Computed values

formula & symmetry & method & result \\
\hline
orthorhombic Cr$_{5}$Fe & Cmmm, orthorhombic & r2SCAN & nearest neighbours (Cr–Cr) 2.51 Å; nearest neighbours (Cr–Fe) 2.51 Å \\
trigonal CaMn$_{2}$I$_{6}$ & P-31m, trigonal & r²SCAN+U+rVV10 shifted to the HSE06 gap & refractive index at long wavelengths 2.08; electronic permittivity 4.34; refractive index at 589 nm 2.16; birefringence at long wavelengths 0.039; birefringence at 589 nm 0.047; Abbe number 20 \\
monoclinic La$_{5}$Ir$_{2}$Zn$_{5}$ & C2/m, monoclinic & r2SCAN & states at the Fermi level per eV per atom of its element (La 5d) 1.29; states at the Fermi level per eV per atom of its element (La 4f) 0.13; states at the Fermi level per eV per atom of its element (Ir 5d) 0.33; states at the Fermi level per eV per atom of its element (Zn 3d) 0.012 \\
tetragonal LaRhZnGe$_{2}$ & I-4m2, tetragonal & r2SCAN & mean interband ε2 from 800 to 2500 nm 28 \\
orthorhombic TaFeRuIr & Pmmm, orthorhombic & r2SCAN & elastic constant (C11) 378 GPa; elastic constant (C12) 250 GPa; elastic constant (C13) 250 GPa; elastic constant (C22) 340 GPa; elastic constant (C23) 145 GPa; elastic constant (C33) 352 GPa \\
orthorhombic Sr$_{3}$LaCu$_{4}$O$_{8}$ & Pmc2$_{1}$, orthorhombic & r²SCAN shifted to the HSE06 gap & refractive index at long wavelengths 2.32; electronic permittivity 5.39; refractive index at 589 nm 2.53; birefringence at long wavelengths 0.145; birefringence at 589 nm 0.224; onset of direct absorption at 1 per μm 3.05 eV \\
monoclinic Y$_{2}$Ir$_{2}$Ga & C2/c, monoclinic & r2SCAN & states at Fermi level with spin-orbit coupling 0.63 per eV per atom \\
monoclinic Y$_{2}$MnHfO$_{6}$ & P2$_{1}$/c, monoclinic & r²SCAN+U & mean Bader basin volume (Y) 12.5 Å³; mean Bader basin volume (Mn) 9.8 Å³; mean Bader basin volume (Hf) 9.7 Å³; mean Bader basin volume (O) 13.6 Å³ \\